Simulation summary

Compound & System & Theory & Remark & ⁶⁷Zn quadrupole coupling constant (C_Q) [MHz] & η (EFG) \\
\hline
amorphous InGaZnO4 of low density (5.53 g/cm³) & Zn atom (neighbours O at 1.97, 1.98, 2.16 and 2.33 Å; H at 1.68 Å; nearest metal Zn at 2.85 Å; 1.68 Å from the defect) at interstitial H (charge -1; as H on metal; nearest metals Zn at 1.7 Å, Zn at 1.9 Å, Zn at 2.1 Å, Ga at 2.7 Å and Zn at 2.7 Å) & LAK on r2SCAN geometries & such values missed their lab check; a learned potential made the glass; usually not the lowest form at this charge & 15.5 & 0.68 \\